DFT results

Task: estimate the DFT (r2SCAN) result for an O atom (bonded to 1 In and 2 Ga; to 1 In, 2 Ga and 1 Zn without the defect; 2.42 Å from the defect) at an O vacancy (charge 0; the missing O was bonded to 1 In and 2 Ga; nearest metals Ga at 1.7 Å, In at 1.9 Å, Ga at 2.4 Å, In at 3.3 Å and Ga at 3.4 Å) in amorphous InGaZnO4 (cooled at 3 K/ps) (remark: not checked against measurements; a learned potential made the glass; with the core hole its sign may differ).
Answer: initial-state O 1s core-level binding energy shift relative to the O average in the defect-free film 0.30 eV and defect-induced initial-state shift in the O 1s binding energy of the same atom 0.15 eV

Task: estimate the DFT (r2SCAN) result for an O atom (bonded to 1 In and 2 Ga; 2.46 Å from the defect) at an O vacancy (charge 0; the missing O was bonded to 2 In and 1 Ga; nearest metals In at 1.6 Å, Ga at 1.9 Å, In at 2.0 Å, Ga at 3.2 Å and Ga at 3.2 Å) in non-crystalline In–Ga–Zn oxide with [In]:[Ga]:[Zn] = 1:3:2 (remark: not checked against measurements; a learned potential made the glass; with the core hole its sign may differ).
Answer: initial-state O 1s core-level binding energy shift relative to the O average in the defect-free film 0.21 eV and defect-induced initial-state shift in the O 1s binding energy of the same atom 0.15 eV